DFT results

Compound, Theory, Remark, Result
a-As₁₈Sb₂₂Se₆₀ (at.%), r²SCAN with HSE06's shift, "a learned potential made the glass; this method failed a lab check: Tauc gap, between like materials", calculated Tauc gap 1.39 eV
"a-TiO₂–La₂O₃–GeO₂ (59.6 mol% TiO₂, 17 mol% La₂O₃, 23.4 mol% GeO₂)", DFT (r2SCAN), a learned potential made the glass, static dielectric constant 20.6
amorphous Ge29As22Se27S22, DFT (r2SCAN), a learned potential made the glass, static dielectric constant 11.7
"a-Ta₂O₅–SiO₂–TiO₂ (46 mol% Ta₂O₅, 35 mol% SiO₂, 19 mol% TiO₂)", DFT (r2SCAN), a learned potential made the glass, static dielectric constant 14.6
amorphous Sb19Sn14Ge13Te54, r²SCAN with HSE06's shift, a learned potential made the glass, refractive index at 1550 nm 5.119
amorphous Co₆₅Zr₁₃B₂₂ alloy (at.%), DFT (r2SCAN), a learned potential made the glass, density 7.897 g/cm³; mean coordination 11.8; mean bond length 2.488 Å; formation energy -0.103 eV/atom
"a-In₂O₃–SnO₂–ZnO–Ga₂O₃ (31.9 mol% In₂O₃, 33.3 mol% SnO₂, 27.8 mol% ZnO, 6.9 mol% Ga₂O₃)", DFT (r2SCAN), a learned potential made the glass, static dielectric constant 14.4
"a-ZrO₂–La₂O₃ (70.1 mol% ZrO₂, 29.9 mol% La₂O₃)", r²SCAN with HSE06's shift, a learned potential made the glass, calculated Tauc gap 5.28 eV; refractive index at 633 nm 2.113
a-Al₀.₆₃B₀.₃₇O₀.₈₈N₀.₄₁, r²SCAN+rVV10, a learned potential made the glass, density 2.800 g/cm³; Young's modulus 150 GPa; mean coordination of the cations 3.95; mean bond length 1.721 Å; formation energy -2.33 eV/atom
a-Al₀.₈₇Sr₀.₁₃O₁.₀₃N₀.₂₇, r²SCAN with HSE06's shift, a learned potential made the glass, calculated Tauc gap 4.73 eV; refractive index at 633 nm 1.773
"a-La₂O₃–HfO₂ (78.6 mol% La₂O₃, 21.4 mol% HfO₂)", r²SCAN with HSE06's shift, a learned potential made the glass, calculated Tauc gap 4.95 eV; refractive index at 633 nm 2.088
"a-SnO₂–Ga₂O₃–ZnO (81.7 mol% SnO₂, 7.5 mol% Ga₂O₃, 10.8 mol% ZnO)", DFT (r2SCAN), a learned potential made the glass, static dielectric constant 13.5
a-C₄₈Si₂₈N₂₄ (density 2.701 g/cm³), r²SCAN+rVV10, a learned potential made the glass, Young's modulus 255 GPa; mean coordination 3.39; mean bond length 1.686 Å; formation energy -0.0952 eV/atom; pressure -0.91 GPa
a-Si₀.₇₆Y₀.₁₆Ti₀.₀₈O₁.₄₇N₀.₃, DFT (r2SCAN), a learned potential made the glass, formation energy -2.687 eV/atom
a-In₂O₃-SnO₂-ZnO (molar ratio 61.3:22.6:16.1), DFT (r2SCAN), a learned potential made the glass, static dielectric constant 15.9
"a-In₂O₃–SnO₂–Ga₂O₃–Al₂O₃ (39.4 mol% In₂O₃, 42.5 mol% SnO₂, 11 mol% Ga₂O₃, 7.1 mol% Al₂O₃)", DFT (r2SCAN), a learned potential made the glass, static dielectric constant 15.0
a-Ga₂₄Ge₃₆Se₃₃S₇ (at.%), r²SCAN with HSE06's shift, a learned potential made the glass, refractive index at 1550 nm 3.457
"a-Nb₂O₅–ZrO₂–TeO₂ (5.8 mol% Nb₂O₅, 10.6 mol% ZrO₂, 83.6 mol% TeO₂)", r²SCAN with HSE06's shift, a learned potential made the glass, calculated Tauc gap 3.62 eV; refractive index at 633 nm 2.197
a-Hf₀.₅₁Al₀.₄₉O₁.₄₆N₀.₂, r²SCAN+rVV10, a learned potential made the glass, density 7.142 g/cm³; Young's modulus 160 GPa; mean coordination of the cations 5.50; mean bond length 2.000 Å; formation energy -3.23 eV/atom
"a-HfO₂–La₂O₃–Al₂O₃ (83 mol% HfO₂, 9.9 mol% La₂O₃, 7 mol% Al₂O₃)", DFT (r2SCAN), a learned potential made the glass, static dielectric constant 20.9
amorphous Ge30Ga8S62, r²SCAN+D3, a learned potential made the glass, calculated gap without tail states 2.31 eV
"a-HfO₂–ZrO₂–TiO₂ (68 mol% HfO₂, 21 mol% ZrO₂, 11 mol% TiO₂)", DFT (r2SCAN), a learned potential made the glass, static dielectric constant 21.0
"a-Al₂O₃–HfO₂ (36.1 mol% Al₂O₃, 63.9 mol% HfO₂)", DFT (r2SCAN), a learned potential made the glass, static dielectric constant 12.7
"a-HfO₂–Lu₂O₃–SiO₂ (69.9 mol% HfO₂, 22.7 mol% Lu₂O₃, 7.4 mol% SiO₂)", DFT (r2SCAN), a learned potential made the glass, static dielectric constant 16.3